PET-MAD-S 1.6 (machine-learned potential) gives the (001) facet of TaW<sub>3</sub>Mo<sub>8</sub> (Immm, No. 71) (14.2 Å film) a surface energy of 3.48 J/m2.
DFT-HSE06 gives the (110) facet of Zr<sub>2</sub>ZnIn (P4/mmm, No. 123) (4.3 Å film) (remark: doubtful: it includes the strain energy of another functional's geometry) a surface energy of 1.49 J/m2.
DFT-r2SCAN gives the (110) surface of VCrMnGe (F-43m) (4.1 Å film) (remark: doubtful) a surface energy of 1.66 J/m2.
DFT-r2SCAN gives the (110) surface of Rh4NiIn5 (P4/mmm) (8.8 Å film) a surface energy of 1.21 J/m2.